Within HSE06 ΔSCF on r2SCAN geometries, Y on Zr's site next to a vacancy of O in monoclinic ZrO2 [P21/c] (charge -1, on the O site with 3 Zr at 2.05 to 2.16 Å, atom: Zr with 6 O at 2.05 to 2.31 Å, 2.0 Å from the defect) (remark: such values missed their lab check, which had only other elements) is found to have a Zr 3d binding energy shift with respect to the pristine bulk of -1.48 eV.